First-principles data

Q: What does RPBE give for an isolated Cu adatom on Cu(100) with 0.25 ML O (remark: the same calculation in r2SCAN+rVV10 missed its lab check on metal adatoms; the added element's arrangement is assumed)?
A: The E_ads (vs. isolated atom, negative = bound) is -2.216 eV.